Calculated properties

- Rb2LiSbCl6 (Fm-3m): HSE06 calculated band gap 3.7 eV
- Cs3Sc4Se8 (R-3m): r2SCAN+rVV10 shear modulus 20 GPa, Young's modulus 52 GPa
- NaCl-type strontium telluride, spin-restricted: r2SCAN+rVV10 energy of formation -2.0 eV/atom
- ordered MoGe1.5Si0.5 (P4mm, tetragonal), point defect H_i: r²SCAN binding energy of one added H atom -1.04 eV, volume that one added H atom takes up 3.1 Å³, change of the cell's net moment with one H atom added 0.00 μB